Calculated properties

crystal & system & functional & remark & D_0 [eV] \\
\hline
removal of CHF2 from gaseous CF3CF2CHF2 to leave C2F5 & parent molecule: 1,1,1,2,2,3,3-heptafluoropropane & B2GP-PLYP-D3(BJ)//ωB97X-D3(BJ) & not checked against measurements & 3.77 \\